Simulation summary

Crystal & Symmetry & Case & Method & Remark & Result \\
\hline
AlCu$_{2}$(10-10) surface & P-3m1 & 10.7 Å film & DFT (r2SCAN) & - & density of states within about 0.2 eV of the Fermi level 0.319 states/eV per atom \\
SnAuAg & F-43m & - & mBEEF & - & density of states within about 0.2 eV of the Fermi level 0.366 states/eV per atom; mean Fermi velocity 11.23 10⁵ m/s \\
Ti2NbRu3 & P4/mmm & - & DFT (r2SCAN) & - & density of states within about 0.2 eV of the Fermi level 0.522 states/eV per atom \\
Al$_{2}$Ni & I4/mmm & - & DFT-LDA & - & density of states within about 0.2 eV of the Fermi level 0.394 states/eV per atom \\
Sc$_{2}$YTe$_{4}$ & - & (001)-oriented film, about 13 Å thick (on the ordered crystal's own axes), with Se for the outermost Te & hybrid DFT (HSE06) & - & density of states within about 0.2 eV of the Fermi level 0.469 states/eV per atom \\
IrSn2 & Fm-3m & - & optB86b-vdW & - & density of states within about 0.2 eV of the Fermi level 0.449 states/eV per atom; mean Fermi velocity 7.478 10⁵ m/s \\
Mn2Ga2Sn & P-3m1 & (10-10) surface, 11.3 Å film & DFT (r2SCAN) & - & density of states within about 0.2 eV of the Fermi level 0.439 states/eV per atom; spin polarisation near the Fermi level -14.77 %; largest spin moment on one atom 3.982 μB \\
Au$_{2}$Pd$_{6}$Pt(100) surface & C2/m & 12.5 Å film & DFT-LDA & - & density of states within about 0.2 eV of the Fermi level 1.673 states/eV per atom \\
Pd2AuGa2 & P4/mbm & (100) surface, 7.1 Å film & DFT (r2SCAN) & doubtful & density of states within about 0.2 eV of the Fermi level 0.447 states/eV per atom \\
Ta2AuAl & P4mm & (110) surface, 8.0 Å film & TASK & - & density of states within about 0.2 eV of the Fermi level 0.562 states/eV per atom \\
Ca3AgGa3Sn2 & P-62m & (10-10) surface, 12.5 Å film & DFT (r2SCAN) & doubtful & density of states within about 0.2 eV of the Fermi level 0.374 states/eV per atom \\
NbCaO$_{3}$(11-20) surface & R3c & 8.3 Å film & HISS & - & density of states within about 0.2 eV of the Fermi level 0.254 states/eV per atom \\
Pd$_{2}$PtTe$_{6}$(10-11) surface & R-3 & 11.3 Å film & r2SCAN+SOC & - & density of states within about 0.2 eV of the Fermi level 0.407 states/eV per atom \\
Ga$_{3}$RhY$_{2}$ & - & (10-10)-oriented film, about 14 Å thick (on the ordered crystal's own axes), with Pb for the outermost Ga & mBEEF & - & density of states within about 0.2 eV of the Fermi level 0.454 states/eV per atom \\
AgCu2Al4 & I4mm & (100) surface, 5.5 Å film & hybrid DFT (HSE06) & doubtful: the cells may differ in a second way, such as a distortion that only some of them made, so their differences needn't come from the stated change & density of states within about 0.2 eV of the Fermi level 0.261 states/eV per atom \\
La$_{5}$Ca(110) surface & P4/mmm & 5.1 Å film & DFT (r2SCAN) & - & density of states within about 0.2 eV of the Fermi level 1.637 states/eV per atom \\